{"formula": "pristine Mo(110)", "case": "Hf atom (bonded to 4 O, and to Mo of the surface) of intact adsorbed Hf(OMe)4, coverage 0.89 per nm²", "xc": "r2SCAN ΔSCF on r2SCAN+rVV10 geometries", "remark": "its lab check passed, but had no case like this; its calibration, in a metal, may not carry over; less sure for a transition metal in a compound", "binding energy E_b of the hafnium 4f7/2 level with respect to the Fermi energy after calibration to one experimental line [eV]": 15.16}
{"formula": "Mg in place of one Si atom 4.4 Å below the Si-terminated tetragonal MoSi2(112) surface", "xc": "rev-vdW-DF2", "Δz of Mg from the topmost clean-surface atoms (positive outward) [angstrom]": -4.30, "shift of Mg from its lattice site [angstrom]": 0.07, "nearest-neighbor Mg–Si distance [angstrom]": 2.63, "nearest-neighbor Mg–Mo distance [angstrom]": 2.68, "Bader charge on Mg [e]": 1.48, "maximum host-atom displacement [angstrom]": 0.12}
{"formula": "a free-standing (101) film of 4 cation layers cut from polar orthorhombic (Pmn21) HfO2", "case": "indexed on a 3.4 × 5.1 × 3.8 Å cell, bare, faces named by its polarization as cut", "xc": "r2SCAN+rVV10", "remark": "this method missed its lab check; the film left that phase as it relaxed, and what it became depends on the search", "interlayer relaxation between cation layers 1 and 2 relative to the bulk (numbered from the positive polar surface) [%]": 4.6, "interlayer relaxation between cation layers 2 and 3 relative to the bulk (numbered from the positive polar surface) [%]": 4.7, "interlayer relaxation between cation layers 3 and 4 relative to the bulk (numbered from the positive polar surface) [%]": 4.6}
{"formula": "gaseous TiH3Cl⁺", "case": "doublet, rearranged, cation of: chlorotrihydridotitanium", "xc": "ωB97X-D3(BJ)", "net atomic charge of titanium in the Hirshfeld scheme [e]": 0.89, "minimum Hirshfeld atomic charge q(H) [e]": -0.09, "most positive hydrogen Hirshfeld atomic charge [e]": 0.11, "net atomic charge of chlorine in the Hirshfeld scheme [e]": 0.00, "integrated spin density on the Ti atom (Hirshfeld partitioning)": 1.00, "least positive Hirshfeld spin population of any hydrogen atom": -0.01}
{"formula": "V_S near the interface of amorphous SiO2 deposited on monolayer MoS2", "case": "1.5 Å into the monolayer MoS2 from interface 2, at a site bonded to 3 Mo", "xc": "r2SCAN+rVV10", "remark": "one site in one model; shallow levels aren't counted; a nearby site is lower; the defect moves or rebonds away from this site; a broken-symmetry spin state", "most stable charge state for E_F at the valence band maximum of monolayer MoS2 [e]": 0.00, "q_stable (E_F = E_CBM of monolayer MoS2) [e]": -1}
{"formula": "aqueous-phase [MoOF3(HF)(H2O)]", "case": "distorted octahedral, doublet", "xc": "B3LYP-D4/C-PCM with no outer waters", "F–H distance for the bond involving the most positive hydrogen atom [angstrom]": 0.940, "ZPE [kJ/mol]": 117.5, "co-ordination number of the molybdenum centre": 6}
{"formula": "a shorted capacitor of tetragonal (P4mm) BaTiO3 (001) between SrO-ended SrRuO3(001) electrodes", "case": "17 cation planes thick, ending in TiO2, cubic perovskite SrRuO3 strained to fit the film, abrupt single-domain model, with Hf in place of all the outermost cations at its top interface", "xc": "TASK on r2SCAN+rVV10 geometries", "remark": "not checked against measurements; such voltages were far off in lab checks, mostly with the wrong sign", "built-in bias from the top-minus-bottom electron barrier difference at zero electric displacement [V]": -0.04}
{"formula": "2H-molybdenum(IV) selenide", "case": "molybdenum-site germanium", "xc": "r2SCAN+rVV10 with HSE06 band edges", "remark": "a charge may not be stable", "q_max (stable charge states) [e]": 1}